Computed values

formula, space group, system, method, remark, result
Sc₅Sb₃, "Pnma, No. 62", -, r2SCAN+rVV10, the magnetic order is undecided, maximum on-site magnetic moment 0.20 Bohr magnetons; magnetization 0.00 T; magnitude of the spin polarisation P at the Fermi energy 0.00 %; energy change from FM to the most stable non-FM ordering -2 meV per magnetic atom
NaGdO₂, "I4₁/amd, No. 141", -, DFT-HSE06, -, calculated band-gap energy 5.41 eV
Co₂Si, "P6̄2m, No. 189", -, DFT-r2SCAN, -, K0 220 GPa
Mn₃CuAl₄, "Pmmm, No. 47", -, DFT-r2SCAN, -, shear modulus of elasticity 74 GPa; Young's modulus 179 GPa
Cd3SiO5, P4/nmm, "neutral Cd vacancy, Cd-rich", DFT-r2SCAN, -, formation enthalpy 5.19 eV
MgPt₂Ga₂, "Pmmn, No. 59", (011) facet, DFT-r2SCAN, -, r2SCAN Ead(OH) -1.28 eV; r2SCAN Ead(OOH) 2.19 eV; r2SCAN adsorption energy difference (OH minus OOH) -3.466 eV
Ac4GeTe3, Cmmm, -, DFT (LDA), -, shear modulus of elasticity 29 GPa; Young's modulus 75 GPa
FeIr, "P6̄m2, No. 187", -, DFT-r2SCAN, -, crystallographic density Dx 15.56 g/cm^3; energy above the lowest-energy combination of other phases 108 meV/atom; E_coh per atom 5.99 eV per atom; D(EF) 0.68 per eV per atom
LuScRu2, Fm-3m, (111) surface, DFT-r2SCAN, -, surface energy 2.06 J/m2
Rb4In2S5, P-1, -, DFT-r2SCAN, -, magnetic moment per atom 0.00 μB per atom
HfPtGe, "Pnma, No. 62", -, DFT-r2SCAN, -, elongation of the Wulff polyhedron 1.07; Wulff shape flatness 1.08; fractional area of the dominant set of symmetry-equivalent faces on the Wulff polyhedron 31.8 %; Wulff-averaged surface energy 1.65 J/m2; formation energy at a particle size of 5 nm -0.737 eV per atom; sphericity of the equilibrium crystal shape 0.93
Nd₆P₄Te, "Cmcm, No. 63", -, DFT-r2SCAN, 4f moments left out; the magnetic order is undecided, maximum on-site magnetic moment 0.06 Bohr magnetons; magnetization 0.03 T; magnitude of the spin polarisation P at the Fermi energy 7 %